self-supporting (101)-cut sheet of tetragonal anatase (I41/amd) TiO<sub>2</sub> made up of 4 layers of cations, 2×1 cell, with 4 H2O taken up on each face per 39 Å² cell by PBEsol on r2SCAN+rVV10 geometries (remark: the same calculation in r2SCAN+rVV10 missed its lab check) → surface energy per unit area (mean of both faces, relative to the crystal and free H2O at 0 K) -0.81 J/m2, ΔE<sub>ads</sub> per H<sub>2</sub>O vs. the bare slab (exothermic if negative) -0.840 eV
solute Mn at the Σ9 (111)/(-1-15) asymmetric grain boundary ([1-10] tilt axis) in fcc copper, one solute atom per 1.00 nm² by RPBE (remark: only its sign in r2SCAN was checked against measurements) → Rice-Wang strengthening energy per solute atom (positive = strengthening, negative = embrittling), solute in its most stable site on either fracture surface 0.18 eV